Computed values

Cu (111), bare, reaction [C12H28NSi]* + HfCl4 → Cl* + [C12H28NSi]HfCl3* at a full inhibitor layer of (dimethylamino)dimethyl(octyl)silane (bound by SiMe2(nOct)(NMe2) → SiC12H28N* + ½ H2; 1.3 per nm²), in-plane cell area 1.48 nm² | r2SCAN+rVV10 | atoms-in-molecules (AIM) charge of the reacting Cu atom at the transition state 0.11 e | atoms-in-molecules (AIM) charge of the reacting N atom at the transition state -1.44 e | atoms-in-molecules (AIM) charge of the reacting Hf atom at the transition state 2.40 e | atoms-in-molecules (AIM) charge of the reacting Cl atom at the transition state -0.65 e